Simulation summary

| crystal | symmetry | case | functional | remark | result |
|---|---|---|---|---|---|
| Ga on the As sublattice near the interface of an In0.5Ga0.5As film pseudomorphic to InP(001) | - | z = 1.0 Å into In0.5Ga0.5As, with z = 0 at interface 1, site surrounded by 1 Ga and 3 In nearest neighbours | TASK | one site in one model; not converged with the cell's size; the same calculation in HSE06 missed its lab check | energy of the 0/-1 transition level relative to the valence-band edge of In0.5Ga0.5As 0.32 eV |
| monoclinic ZrO2 | P21/c | Al on Zr's site next to interstitial F, charge -1, spin 1/2, about C1 symmetry, nucleus: Zr with 8 O at 2.05 to 2.36 Å, 2.23 Å from the atom with the most spin | r2SCAN on HSE06 geometries | this charge is never the stable one; the isotropic part lacks core polarization; in a test radical the isotropic part was over 25% off the all-electron value | b(⁹¹Zr) (axial hf coupling, A∥ = a + 2b) 0.41 MHz |
| Mo(C6H6)2 adsorbed on the (110) facet of Mo3Si with Si as the terminating layer | - | - | RPBE//rev-vdW-DF2 | the same calculation in rev-vdW-DF2 missed its lab check | Ead (negative = bound) -0.01 eV |
| Al3Hf intermetallic | #139 | freestanding 0.66-nm-thick (001)-oriented thin film, Al3Ti-type (D022), 3 atomic planes, Al-terminated top and bottom, 300 K, transport direction [110] | PBEsol on rescaled r2SCAN geometries | not checked against measurements | width-normalised Sharvin conductance GSh/W 5.07 G₀/nm; ballistic conductance per unit cross-sectional area 0.592 ×10¹⁵ S/m²; ballistic conductance per unit area relative to bulk 1.28; CRTA conductivity divided by the bulk value at identical τ 0.907 |
| HfSiO4 | I41/amd | P on Si's site next to a vacancy of O, charge 0, spin 1/2, about Cs symmetry, nucleus: P with 3 O at 1.61 to 1.64 Å, part of the defect, 3.06 Å from the atom with the most spin | r2SCAN on HSE06 geometries | this charge is never the stable one | integrated spin magnetization in the atom's Voronoi volume 0.143 electrons |
| Cu_Si at the (103)[010] symmetric tilt grain boundary in C11b WSi2 | - | one solute per 1.00 nm² of boundary area | DFT (r2SCAN) | not checked against measurements | Rice-Wang change in work of separation per solute atom, solute at its most stable site on either fracture surface (negative if embrittling) 0.94 eV; change in work of separation per unit area (solute at its most stable site on either fracture surface) 0.15 J/m^2; surface segregation energy from a substitutional site in bulk WSi2, solute at its most stable site on either fracture surface (negative if bound) 0.05 eV |
| molybdenum cluster (n = 6) on a bare IrO2(110) substrate | - | most favorable adsorption geometry found, cluster unreacted with the surface | r2SCAN+rVV10 | this method missed its lab check; a larger cell may hold a lower, longer shape; rests on an intact structure that is metastable against reacting with the surface; the thin slab distorts | energy per atom above the bulk-metal reference 0.71 eV; cluster binding energy per atom with respect to atoms in vacuum (> 0 if bound) 5.27 eV; reaction energy for dissociation into adsorbed fragments of 4 and 2 atoms -0.84 eV; reaction energy for dissociation into adsorbed fragments of 3 and 3 atoms -0.85 eV |
| α-cristobalite SiO2(101) with a single-silanol density of 4.9 nm⁻² | - | reaction O-In(acac)2* + H2O → O-In(OH)(acac)* + Hacac (co-reactant's ligand exchange; following O-H* + In(acac)3 → O-In(acac)2* + Hacac; the grafted In is bonded to one O and one OH of the surface), calculated in a cell of 1.63 square nanometers | r2SCAN+rVV10 | charges from the smooth valence density | AIM charge of the reacting In atom in the transition structure 2.04 e |
| extra La atom in borosilicate glass with four B to 15 Si | - | charge 0 e, most stable site in each amorphous cell, cell-averaged | PBEsol on r2SCAN geometries | not checked against measurements; the glass is a bond-switching model | incorporation energy with respect to bulk La 0.49 eV; solution energy referenced to the isolated La atom -4.26 eV |
| InP (indium phosphide) | #216 | primary knock-on phosphorus atom, single 10.9 eV recoil event, 4 In nearest neighbours, 144-atom supercell at 0 K, initial velocity ~3° from [100] and 52° from the vector to one of those neighbours, aimed to miss the In atom 4.5 Å ahead by 1.9 Å | RPBE on r2SCAN geometries | not checked against measurements | E_stored (relaxed defect configuration) 5.14 eV |
| reaction HfCp2Cl* → HfCp2* + Cl* on Si-terminated HfSi(210) (axes b < c < a) | - | - | harmonic transition-state theory on rev-vdW-DF2 | this method missed its lab check on barriers | log10 of the forward rate constant in s⁻¹ at 200 °C 5.3; log10 of the forward rate constant in s⁻¹ at 300 °C 6.6; log10 of the forward rate constant in s⁻¹ at 400 °C 7.5; log10 of the site-normalized backward rate constant in s⁻¹ at unit coverages, 300 °C 12.8 |
| zinc-blende GaP | F-43m | vacancy of P next to interstitial H, charge 0 | DFT (r2SCAN) | the vacancy's electrons may be shared out unevenly | Bader charge of one Ga atom 2.0 Å from the defect center 0.82 e; Bader charge of one Ga atom 2.1 Å from the defect center 0.81 e; 2-atom average of the Ga net atomic charge (Bader) at 2.5 Å from the defect center 0.55 e; 4-atom average of the P net atomic charge (Bader) at 3.5 Å from the defect center -0.79 e; 2-atom average of the P net atomic charge (Bader) at 3.6 Å from the defect center -0.79 e; Bader charge of one P atom 3.7 Å from the defect center -0.80 e |
| adsorbed AlI3 on dmap-precovered (2.4 nm⁻²) Al/Ni-terminated NiAl(110) | - | 1.64 nm² cell, dmap: 1-dimethylamino-2-propoxide | optB88-vdW//rev-vdW-DF2 | the same calculation in rev-vdW-DF2 missed its lab check on clean surfaces; it may split as it lands; the layer has a lower arrangement that the search missed | Ead (negative = bound) -1.72 eV |
| ScAl intermetallic | #221 | Na impurity, element-rich limits at μi = μi(pure element) or where a vacancy formation energy reaches zero, other compounds neglected | RPBE on r2SCAN geometries | the same calculation in r2SCAN missed its lab check; this route is in doubt | Sc-rich equilibrium activation enthalpy of diffusion via V_Sc, with its most stable site as the zero of energy 3.09 eV; Sc-rich equilibrium activation enthalpy of diffusion via V_Al, with its most stable site as the zero of energy 2.93 eV; Al-rich equilibrium activation enthalpy of diffusion via V_Sc, with its most stable site as the zero of energy 1.65 eV; Al-rich equilibrium activation enthalpy of diffusion via V_Al, with its most stable site as the zero of energy 4.94 eV |
| amorphous In-Zn oxide (In:Zn = 1:3) | - | In atom (bonded to 5 O; to 6 O without the defect; 2.17 Å from the defect) at an O vacancy holding one H (charge -1; as H on metal; the missing O was bonded to 1 In and 3 Zn; nearest metals Zn at 1.5 Å, Zn at 1.9 Å, In at 2.2 Å, Zn at 2.7 Å and Zn at 2.9 Å) | DFT (r2SCAN) | such values missed their lab check, which had only other elements; a learned potential made the glass; it may ionize in a larger cell; metals trap two of the electrons, and in HSE06 such forms are almost never as stable as charge +1 | QCC C_Q for In-115 -265 MHz; electric field gradient asymmetry parameter 0.18 |
| Si (silicon) | #227 | interstitial Si at the perfect 60° dislocation, Burgers vector 1/2⟨110⟩, line along ⟨110⟩, glide plane (111), core structure: glide set, with a 5/7 ring and its core atoms paired along the line, one defect per 15.4 Å of line | HSE06 on r2SCAN geometries | the same calculation in r2SCAN missed its lab check | binding energy to the dislocation (positive = attractive) for a mid-gap Fermi level, charge state 0 at the core and +2 in the bulk 2.12 eV; defect–dislocation interaction energy at defect charge q = 0, with attraction counted as positive 2.42 eV |
| hydroxylated wurtzite ZnO(10-10), with 3.0 terminal OH, 3.0 bridging OH and 3.0 H2O per nm² | - | Mo atom (in ClMoO2; bonded to 2 O and Cl, and to O of the surface) of reacted MoO2Cl2 (split into ClHMoO3 (with OH from the slab, with no bond to the surface) and Cl (on Zn)), coverage 0.75 per nm² | HSE06 ΔSCF on r2SCAN+rVV10 geometries | its lab check passed, but had no case like this; its calibration, in a metal, may not carry over; other products may be lower; less sure, as electrons probably drifted into a level that the hole pulls down; functionals disagree widely; less sure for a transition metal in a compound | Mo 3d5/2 BE (vs. E_vac of the adsorbate-free surface, one-point calibration to experiment) 238.17 eV |
| TiN (titanium nitride) | #225 | (100) cleavage through a layer of substitutional Ni on Ti sites, Ni at 2.79 atoms per nm² = 1 per 4 primitive cells of the plane, no net charge, fracture between atomic planes spaced 2.12 Å, Ti+N-terminated on both sides | r2SCAN+rVV10 on r2SCAN geometries | not checked against measurements | change in relaxed work of separation per Ni atom (bulk-to-surface segregation energy, negative if embrittling) -0.33 eV; relative change in relaxed work of separation with respect to the pure crystal -4.1 %; relaxed cleavage energy (sum over both faces) 3.43 J/m^2 |
| amorphous multicomponent oxide with In, Ga and Zn cations in a mole ratio of 2:3:1 | - | O atom (neighbours Ga at 1.86 Å (which has 4 O), Ga at 1.91 Å (4 O), In at 2.11 Å (5 O); 3.36 Å from the defect) at an O vacancy holding one H (charge +1; as H on metal; the missing O was bonded to 1 In and 2 Ga; nearest metals Ga at 1.8 Å, In at 1.9 Å, Ga at 2.8 Å, Ga at 3.3 Å and Ga at 3.4 Å) | DFT (r2SCAN) | not checked against measurements; a learned potential made the glass; without the cell's charged background, about 0.2 eV higher per unit of positive charge; with the core hole its sign may differ | O 1s XPS binding energy shift (initial-state approximation) referenced to the mean of all O sites in the defect-free film 0.10 eV; ΔEB(O 1s, initial state) with respect to the same site in the defect-free cell 0.23 eV |
| β-gallium oxide | - | complex formed by the Ga vacancy and an interstitial H atom, Ga site type: 4 × O at mean 1.84 Å, spin polarization 1 μB at q = -1 and 0 μB at q = -2, metastable minimum used for q = -2 | r2SCAN + one-dimensional multiphonon theory with HSE06 coupling | the host also self-traps holes; from an extrapolated curve; other routes probably dominate; near or past the s-wave limit, so it only shows fast capture; such values missed their lab check badly, and real capture can be far faster | σp (direct multiphonon, 300 K, q = -2) 3e-14 cm² |
| H-terminated Si0.5Ge0.5(100)-(2×1) (one H per dimer atom) | - | surface Si atom (bonded to H, Si and Ge, and to Cl of the adsorbate; 0.1 Å below the adsorbate-free surface's top heavy atom) beside reacted GaCl3 (inserted into a surface Ge-Si bond), surface concentration Γ = 0.82 nm⁻² | r2SCAN ΔSCF on r2SCAN+rVV10 geometries | its lab check passed, but had no case like this; one random arrangement of the alloy; other products may be lower | Si 2p3/2 BE (vs. E_vac of the adsorbate-free surface, one-point calibration to experiment) 105.20 eV; Si 2p3/2 BE shift from the substrate signal 1.24 eV; initial-state Si 2p3/2 chemical shift referenced to the substrate signal 0.81 eV; final-state contribution to the Si 2p3/2 core-level shift relative to the substrate peak 0.43 eV |
| amorphous In-Ga mixed oxide with a molar In-to-Ga ratio of 2:1 | - | O atom (of a hydroxyl; neighbours In at 2.21 Å (which has 6 O), In at 2.27 Å (5 O), In at 2.33 Å (5 O); H at 0.973 Å; 0.97 Å from the defect) at interstitial H (charge -1; as a hydroxyl; nearest metals In at 2.6 Å, In at 2.6 Å, In at 2.8 Å, In at 2.9 Å and In at 3.3 Å) | HSE06 on r2SCAN geometries | such values missed their lab check; a learned potential made the glass; metals trap two of the electrons, and in HSE06 such forms are almost never as stable as charge +1 | nuclear quadrupole coupling constant C_Q of ¹⁷O -6.10 MHz; electric field gradient asymmetry parameter 0.54 |
| amorphous In-Ga oxide (In:Ga = 1:1) | - | Ga atom (neighbours O at 1.86, 1.88, 1.89, 1.97 and 1.98 Å; nearest metal Ga at 2.88 Å; 3.97 Å from the defect) at an O vacancy (charge +2; the missing O was bonded to 2 In and 1 Ga; nearest metals In at 2.1 Å, In at 2.7 Å, Ga at 3.0 Å, Ga at 3.0 Å and Ga at 3.2 Å) | LAK ΔSCF on r2SCAN geometries | not checked against measurements; a learned potential made the glass; includes a lasting rearrangement of the glass; without the cell's charged background, about 0.2 eV higher per unit of positive charge | Ga 2p XPS binding energy shift vs. the mean over Ga atoms in the defect-free film -0.40 eV |
| alpha-gallium nitride | - | complex formed by Ge incorporated on the Ga sublattice and Mn incorporated on the Ga sublattice, charge 0, spin 5/2, about C1 symmetry, nucleus: Mn with 4 N at 2.06 to 2.11 Å, part of the defect and with the most spin | hybrid DFT (HSE06) | not checked against measurements | nuclear quadrupole coupling constant of ⁵⁵Mn 16.8 MHz; asymmetry parameter η 0.14 |